DFT results

* cubic SrVO3 in Pm-3m, spins ferromagnetic: PBE unit cell dimension a 3.859 Å, theoretical density 5.391 g/cc, ⟨dNN⟩ 2.089 Å [measured: SrVO3 (cubic perovskite, Pm-3m): a = 3.842 Å (powder X-ray diffraction)]
* ordered Si0.5Ge0.25Sn0.25 in R3m, -0.5% uniaxial strain along [11-20]: r2SCAN atomic volume 24.1 Å^3/atom